| Compound | Case | Functional | Remark | Result |
|---|---|---|---|---|
| gas-phase reaction SeMe(iBu) → SeMe + iBu | - | r2SCAN-D4//PBE0-D3(BJ) | - | bond-breaking enthalpy at 298 K 238.5 kJ/mol |
| the gas-phase reaction Pd(mmp)2 → Pd(mmp) + mmp | mmp: 1-methoxy-2-methyl-2-propoxo | CCSD(T)//PBE0-D3(BJ) | not checked against measurements | bond-breaking enthalpy at 298 K 354.9 kJ/mol |
| gas-phase reaction PF3 → PF2 + F | - | ωB97M-V//PBE0-D3(BJ) | - | bond-breaking enthalpy at 298 K 549.6 kJ/mol; Gibbs free energy of reaction at 298 K and 1 bar 505 kJ/mol; Gibbs free energy of reaction at 500 K and 1 bar 475 kJ/mol; Gibbs free energy of reaction at 700 K and 1 bar 445 kJ/mol |
| gas-phase reaction Ti(NMe2)3(OSiH3) → Ti(NMe2)2(OSiH3) + NMe2 | - | ωB97M(2)//PBE0-D3(BJ) | not checked against measurements | bond-breaking enthalpy at 298 K 336.9 kJ/mol |
| gas-phase reaction Te(SH)2 → Te(SH) + SH | - | ωB97M(2)//PBE0-D3(BJ) | not checked against measurements | bond-breaking enthalpy at 298 K 218.9 kJ/mol |
| gas-phase reaction CrO2Cl2 → CrO2Cl + Cl | - | CCSD(T)//PBE0-D3(BJ) | the program warned about an electronic state; a large T1 diagnostic | bond-breaking enthalpy at 298 K 291.3 kJ/mol |
| the gas-phase reaction NbO(OEt)3 → NbO(OEt)2 + OEt | - | ωB97M(2)//PBE0-D3(BJ) | not checked against measurements | bond-breaking enthalpy at 298 K 448.6 kJ/mol |
| gas-phase reaction Fe(CO)4(N2) → Fe(CO)4 + N2 | - | ωB97M-V//PBE0-D3(BJ) | this method missed its lab check; unsure, as CCSD(T) disagrees; a ground state's spin is unsure | bond-breaking enthalpy at 298 K 37.9 kJ/mol; Gibbs free energy of reaction at 298 K and 1 bar -13 kJ/mol; Gibbs free energy of reaction at 500 K and 1 bar -48 kJ/mol; Gibbs free energy of reaction at 700 K and 1 bar -82 kJ/mol |